When monoclinic (P21/c) Hf0.5Zr0.5O2 with La on 6.25% of the cation sites, Y on 6.25% of the cation sites and compensating vacancies on 3.12% of the O sites (stress-free, one quasi-random Hf14Zr14La2Y2O62 cell) is calculated with DFT (LDA) (remark: not checked against measurements), the mean high-frequency relative permittivity is 5.05.